perovskite CaTcO3 by SCAN => largest atomic moment 1.52 μB, magnetisation 0.00 T, lead of parallel spins over the best other order -244 meV per magnetic atom
Au7Sn2C (P-1) by DFT-r2SCAN => magnetic moment 0.00 μB/atom
YTi3N5 (Pbcm) by DFT-r2SCAN => density 5.21 g/cm³, energy above competing phases 18 meV/atom, cohesive energy 6.45 eV/atom, states at Fermi level 0.01 per eV per atom
CdMn3S4 (P3m1) by r2SCAN+rVV10 => bulk modulus 62 GPa
LiCrVSe4 (Imma) by r2SCAN+rVV10 => volume 20.4 Å³/atom
LaY2GaO6 (Pna21) by DFT-r2SCAN => volume 14.5 Å³/atom
ZrPdB (Cmmm) by DFT-r2SCAN => density 7.62 g/cm³, energy above competing phases 247 meV/atom, cohesive energy 6.01 eV/atom, states at Fermi level 0.26 per eV per atom
TiWS4 (P-3m1) by r2SCAN+rVV10 => magnetic moment 0.00 μB/atom